First-principles data

Crystal	Functional	log10(k_1/s⁻¹), forward step, T = 200 °C	log10(k_1/s⁻¹), forward step, T = 300 °C	log10(k_1/s⁻¹), forward step, T = 400 °C	300 °C reverse rate constant per site at unit coverages, log10(k/s⁻¹)
elementary step CH2CHCH2* + * → CH2CHCH* + H* on Ir(211)	harmonic transition-state theory on RPBE//rev-vdW-DF2	5.9	7.0	7.8	7.2